Simulation summary

Q: What does r²SCAN give for Si at the Σ5 (210)[001] symmetric tilt grain boundary in fcc Cu (one solute atom per 0.86 nm²) (remark: this method missed its lab check)?
A: The segregation energy from a substitutional site in bulk Cu (negative if bound) (most stable site) is -0.38 eV.